An O atom (bonded to 2 Ga and 1 Zn at 1.85 to 1.96 Å) in amorphous InGaZnO₄ (melt-quench model no. 5, without defects) was studied in LAK on r2SCAN geometries (remark: such values missed their lab check; a learned potential made the glass), where its ¹⁷O quadrupolar coupling constant C_Q equals 5.53 MHz.